DFT results

Calculations on gaseous Ag(O2CH) (name: (formato)silver) with ωB97X-D3(BJ) yield a zero-point energy of 0.623 eV, a lowest harmonic wavenumber of 167 cm-1 and a highest harmonic wavenumber of 3032 cm-1. Calculations on the gas-phase dissociative ionization e⁻ + Al(OEt)3 → Al(OEt)2 + OEt⁺ (rearranged) + 2 e⁻ with r²SCAN-D4//ωB97X-D3(BJ) (remark: not checked against measurements) yield a thermochemical threshold energy at 0 K of 11.02 eV. With HSE06 hybrid DFT, we obtain for a B_Si-Zn_Si pair in silicon (charge 0, spin 1/2, about Cs symmetry, nucleus: Si with 3 Si at 2.33 to 2.36 Å and 1 Zn at 2.34 Å, 4.02 Å from the atom with the most spin) (remark: the ground state is unsure; probably depends on the cell's size; rough, as it's sensitive to the k-mesh; the isotropic part lacks core polarization) a principal ²⁹Si hyperfine value (smallest in size) of 13.0 MHz, a principal ²⁹Si hyperfine value (middle in size) of 16.2 MHz and a principal ²⁹Si hyperfine value (largest in size) of 19.1 MHz. With DFT (PBEsol), we obtain for PPtY (P6̄m2, hexagonal) a lattice constant a of 4.082 Å and a lattice constant c of 3.856 Å. Calculations on an O atom (neighbours Zn at 1.93 Å (which has 5 O), Zn at 1.99 Å (4 O), Zn at 2.02 Å (4 O), In at 2.22 Å (4 O); 2.91 Å from the defect) at an O vacancy holding one H (charge 0; as H on metal; the missing O was bonded to 1 In, 2 Ga and 1 Zn; nearest metals Ga at 1.7 Å, In at 1.8 Å, Ga at 2.1 Å, Zn at 2.6 Å and Zn at 3.6 Å) in amorphous In-Ga-Zn oxide (In:Ga:Zn = 1:2:1) with r2SCAN meta-GGA (remark: a learned potential made the glass; this form is never the stable one in HSE06) yield a net s spin on the atom (in its PAW sphere) of 0.004 electrons and a net p spin on the atom (in its PAW sphere) of 0.048 electrons. With rev-vdW-DF2, we obtain for WOCl4 adsorbed on Si-terminated tetragonal WSi2(112) (remark: this method missed its lab check; some starts fell apart, so it may be short-lived) an adsorption energy (negative if bound) of -2.32 eV and a formation energy (against W(s), HCl(g), H2O(g) and H2(g)) of -3.65 eV. Calculations on GaN (wurtzite), Sc content 50% of cation sites ((0001) thin film under +1% biaxial strain, one quasirandom Ga₂₄Sc₂₄N₄₈ supercell) with r²SCAN+rVV10 (remark: this method missed its lab check) yield an optical permittivity perpendicular to c of 5.95 and an optical permittivity along c of 6.20. Calculations on a Ga atom (bonded to 4 O at 1.83 to 1.92 Å) in amorphous multicomponent oxide with In, Ga and Zn cations in a mole ratio of 4:1:1 (non-defective cell, melt-quench realization 4) with LAK on r²SCAN geometries (remark: such values missed their lab check; a learned potential made the glass) yield a quadrupole coupling C_Q of ⁷¹Ga of 27.4 MHz. Calculations on the elementary step AlH(CH₃)₂Cl* + NiCl* → AlH(CH₃)Cl* + Ni(CH₃)Cl* on Al/Ni-terminated NiAl(110) with optB88-vdW//rev-vdW-DF2 (remark: the same calculation in rev-vdW-DF2 missed its lab check; the path may rise further; only an estimate, as no saddle converged) yield an activation barrier from the separately adsorbed reactants of 0.43 eV. Calculations on N₂H₄* + I* → NH₂NH* + HI* on Mo(111) with rev-vdW-DF2 yield a N-H distance in the transition state (breaking bond) of 3.00 Å, a H-I distance in the transition state (forming bond) of 1.73 Å, a magnitude of the transition state's imaginary frequency (rigid slab) of 67 cm-1, a net Bader charge on the adsorbate in the transition state of -0.54 e and a zero-point correction to the forward barrier of -0.23 eV. With LAK on r²SCAN geometries, we obtain for an O atom (bonded to 1 In, 1 Ga and 1 Zn; 1.59 Å from the defect) at an O vacancy holding two H (charge +2; as one H on metal and a hydroxyl; the missing O was bonded to 3 In and 1 Zn; nearest metals Zn at 1.7 Å, In at 2.2 Å, In at 2.3 Å, In at 2.5 Å and Zn at 3.0 Å) in InGaZnO₄ in the amorphous phase (remark: such values missed their lab check; a learned potential made the glass) a quadrupole coupling C_Q of ¹⁷O of 4.03 MHz. Calculations on a full inhibitor layer of butyltrihydroxysilane (bound by Si(nBu)(OH)3 → SiC4H11O3* + ½ H2) on bare W(110) (1.48 nm² cell, 5.4 molecules per nm²) with r²SCAN+rVV10 (remark: its electronic state is in doubt; some protons have moved) yield a work function of 2.56 eV. Calculations on RuCl₂* + H* → RuCl* + HCl* on Ru(0001) with RPBE//rev-vdW-DF2 (remark: this method puts whole depositions too far uphill) yield a reaction energy (each species adsorbed separately) of 1.30 eV. Calculations on an adlayer of atomic I on Al-terminated Ni2Al3(10-11) (1.21 nm² cell) with r²SCAN+rVV10//rev-vdW-DF2 (remark: not checked against measurements) yield a mean formation energy per adsorbate (5.8 per nm², against I2(g)) of -2.04 eV, a mean formation energy per adsorbate (6.6 per nm², against I2(g)) of -1.91 eV and a mean formation energy per adsorbate (7.4 per nm², against I2(g)) of -1.83 eV. Calculations on an O atom (bonded to 1 In, 1 Ga and 1 Zn at 1.85 to 2.14 Å) in amorphous In-Ga-Zn oxide (In:Ga:Zn = 4:2:3) (defect-free, quenched sample 4) with LAK on r²SCAN geometries (remark: such values missed their lab check; a learned potential made the glass) yield a quadrupole coupling C_Q of ¹⁷O of 4.67 MHz. With RPBE//r²SCAN+rVV10, we obtain for the reaction In* + F* + Sn(acac)2(g) → In(acac)* + SnF(acac)(g) at a top In atom (originally bonded to 3 O and 3 F) on fluorinated bixbyite In2O3(111), with 3.4 F per nm² (1.78 nm² cell) (remark: not checked against measurements; a state may be metastable) a reaction energy of the ligand's uptake of 0.17 eV. With harmonic transition-state theory on optB88-vdW//rev-vdW-DF2, we obtain for the CH₂NH* → CH₂N* + H* step on the Si-terminated IrSi(011) slab (axes b < a < c) (remark: the same calculation in rev-vdW-DF2 missed its lab check on barriers) a log10 of the forward rate constant in s⁻¹ (200 °C) of 4.4, a log10 of the forward rate constant in s⁻¹ (300 °C) of 6.2, a log10 of the forward rate constant in s⁻¹ (400 °C) of 7.4, a log10 of the backward rate constant in s⁻¹ (300 °C, per site at unit coverages) of 6.7 and a log10 of the reaction probability per collision from the gas (300 °C) of 0.0. With r2SCAN meta-GGA, we obtain for the point defect Clᵢ in calcium disilicide (R3̄m, rhombohedral) (remark: not checked against measurements; a host atom left its site as it relaxed) a formation energy relative to that of Cl's most stable site (extreme Ca-rich limit, where a native defect costs no energy) of 1.01 eV, a formation energy relative to that of Cl's most stable site (extreme Si-rich limit, where a native defect costs no energy) of 1.03 eV and a formation energy relative to that of Cl's most stable site (chemical potentials midway between their two extremes) of 0.31 eV. Calculations on the reaction Mo(N(CH3)2)2(NH2)* → Mo(HN(CH3)2)(N(CH3)2)(NH)* on Mo/N-terminated β-Mo2N(001) with optB88-vdW//rev-vdW-DF2 (remark: this method puts whole depositions too far uphill) yield a reaction energy (each species adsorbed separately) of 0.23 eV. With r2SCAN meta-GGA, we obtain for the point defect Pd_Al in sapphire (alumina) a Bader charge of the Pd atom (defect charge +1) of 1.50 e, a Bader charge of the Pd atom (defect charge 0) of 1.26 e, a Bader charge of the Pd atom (defect charge -1) of 1.00 e, a Bader charge of the Pd atom (defect charge -2) of 0.53 e and a Bader charge of the Pd atom (defect charge -3) of -0.06 e. With DFT (PBEsol), we obtain for Auᵢ migration in 3C-silicon carbide (path: the lowest for long-range travel, charge +1) (remark: not checked against measurements) a lowest principal value of the saddle's elastic dipole less the ground state's orientation average (positive if it expands the crystal) of -9.1 eV, a middle principal value of the saddle's elastic dipole less the ground state's orientation average (positive if it expands the crystal) of -3.9 eV and a highest principal value of the saddle's elastic dipole less the ground state's orientation average (positive if it expands the crystal) of 19.7 eV. With rev-vdW-DF2//r²SCAN+rVV10, we obtain for ZrCl4 adsorbed on Ge(100)-(2×1), with one H on each dimer atom (coverage 0.78 per nm², intact) (remark: not checked against measurements) an adsorption energy (negative if bound) of -0.48 eV. With ωB97M-V//r²SCAN+rVV10, we obtain for the reaction [C2H3O2]* + Ti(NMe2)4 → NMe2* + [C2H3O2]Ti(NMe2)3 (Ti(NMe2)4 = tetrakis(dimethylamido)titanium) at a full inhibitor layer of acetic acid (bound by AcOH + OH* → C2H3O2* + H2O; 3.4 per nm²), less one molecule per cell, on amorphous SiO2 with 4.1 OH per nm² (1.45 nm² cell) (remark: not checked against measurements; an unconfirmed saddle; one patch of a glass that a learned potential made; the slab has a lower form) a transition-state energy (relative to the separated reactants) of -0.21 eV and an activation barrier (from the adsorbed state) of 0.67 eV. Calculations on one Sc atom on free-standing graphene with a four-atom hole (one C and its three neighbours) whose 6 rim atoms each carry one H (where it lands, in a periodic sheet of 74 atoms) with r²SCAN+rVV10 yield a work function (on the atom's side) of 3.97 eV.